Computed values

Crystal	Space group	Method	Result
tetragonal K4OBr2	#139	r2SCAN+rVV10	shortest K–O bond length 2.54 angstrom; shortest K–Br bond length 3.29 angstrom
La3Y2Mg3	Immm	r2SCAN	shortest Y–Mg bond length 3.26 angstrom; shortest La–Mg bond length 3.41 angstrom
trigonal FrAlCr2O8	#164	r2SCAN+U	shortest Cr–O bond length 1.60 angstrom; shortest Al–O bond length 1.88 angstrom; shortest Fr–O bond length 3.22 angstrom
tetragonal Ba2CeUO6	#87	r2SCAN+U	shortest U–O bond length 2.16 angstrom; shortest Ce–O bond length 2.35 angstrom; shortest Ba–O bond length 2.79 angstrom